According to anisotropic Eliashberg theory in PBEsol, trigonal CuRh2H3 (P-3m1) has a superconducting critical temperature T_c (anisotropic Migdal–Eliashberg) of 0.4 K.
According to anisotropic Eliashberg theory in PBEsol, tetragonal CuLi2Si2 (I41/amd) has a superconducting critical temperature T_c (anisotropic Migdal–Eliashberg) of 0.0 K.
According to anisotropic Eliashberg theory in PBEsol, tetragonal Cd4Pt4Pd (I4/mmm) has a superconducting critical temperature T_c (anisotropic Migdal–Eliashberg) of 0.0 K.
According to anisotropic Eliashberg theory in PBEsol, tetragonal GaAu2SrSi (P4/nmm) has a superconducting critical temperature T_c (anisotropic Migdal–Eliashberg) of 1.3 K.
According to anisotropic Eliashberg theory in PBEsol, monoclinic Ti2LiS4 (C2/m) has a superconducting critical temperature T_c (anisotropic Migdal–Eliashberg) of 0.4 K.
According to anisotropic Eliashberg theory in PBEsol, hexagonal BeTaB (P-6m2) has a superconducting critical temperature T_c (anisotropic Migdal–Eliashberg) of 0.0 K.
According to anisotropic Eliashberg theory in PBEsol, tetragonal MoNbN (P4/nmm) has a superconducting critical temperature T_c (anisotropic Migdal–Eliashberg) of 8.7 K.
At the anisotropic Eliashberg theory in PBEsol level, cubic Sn4P3S (Pm-3m) shows a superconducting critical temperature T_c (anisotropic Migdal–Eliashberg) of 4.2 K.
At the anisotropic Eliashberg theory in PBEsol level, rhombohedral Sn3InIrRu (R3m) shows a superconducting critical temperature T_c (anisotropic Migdal–Eliashberg) of 4.5 K.
At the anisotropic Eliashberg theory in PBEsol level, cubic PtRa2 (Fd-3m) shows a superconducting critical temperature T_c (anisotropic Migdal–Eliashberg) of 0.0 K.
At the anisotropic Eliashberg theory in PBEsol level, tetragonal Bi4InLa2 (P-4m2) shows a superconducting critical temperature T_c (anisotropic Migdal–Eliashberg) of 0.0 K.
At the anisotropic Eliashberg theory in PBEsol level, orthorhombic WNb2 (Cmme) shows a superconducting critical temperature T_c (anisotropic Migdal–Eliashberg) of 7.2 K.
At the anisotropic Eliashberg theory in PBEsol level, tetragonal Zr2Ge2SbTe (P4mm) shows a superconducting critical temperature T_c (anisotropic Migdal–Eliashberg) of 0.0 K.
According to anisotropic Eliashberg theory in PBEsol, trigonal Ta2LiSe4 (P-3m1) has a superconducting critical temperature T_c (anisotropic Migdal–Eliashberg) of 2.9 K.
According to anisotropic Eliashberg theory in PBEsol, trigonal AuSrGeH (P3m1) has a superconducting critical temperature T_c (anisotropic Migdal–Eliashberg) of 0.3 K.
According to anisotropic Eliashberg theory in PBEsol, cubic AuCu4Ti (F-43m) has a superconducting critical temperature T_c (anisotropic Migdal–Eliashberg) of 3.7 K.
At the anisotropic Eliashberg theory in PBEsol level, trigonal CuAc2 (P-3m1) shows a superconducting critical temperature T_c (anisotropic Migdal–Eliashberg) of 3.5 K.
At the anisotropic Eliashberg theory in PBEsol level, orthorhombic Al3InLa4 (Amm2) shows a superconducting critical temperature T_c (anisotropic Migdal–Eliashberg) of 0.0 K.
When Pd2SrP2 (I4/mmm) is measured, the superconducting temperature is 0.7 K (ThCr2Si2 type). At the anisotropic Eliashberg theory in PBEsol level, tetragonal Pd2SrP2 (I4/mmm) shows a superconducting critical temperature T_c (anisotropic Migdal–Eliashberg) of 0.8 K.
According to anisotropic Eliashberg theory in PBEsol, C14 Ir2Mg has a superconducting critical temperature T_c (anisotropic Migdal–Eliashberg) of 1.9 K.
According to anisotropic Eliashberg theory in PBEsol, fluorite-type RhH2 has a superconducting critical temperature T_c (anisotropic Migdal–Eliashberg) of 0.0 K.
At the anisotropic Eliashberg theory in PBEsol level, tetragonal PtSrN (P42/mmc) shows a superconducting critical temperature T_c (anisotropic Migdal–Eliashberg) of 0.0 K.
At the anisotropic Eliashberg theory in PBEsol level, cubic RhAcH3 (Pm-3m) shows a superconducting critical temperature T_c (anisotropic Migdal–Eliashberg) of 3.5 K.
According to anisotropic Eliashberg theory in PBEsol, orthorhombic Li4Si2H (Cmmm) has a superconducting critical temperature T_c (anisotropic Migdal–Eliashberg) of 0.0 K.